Pb6HfO8 [Fm-3m] was studied in DSH+SOC, where its computed band gap equals 0.68 eV.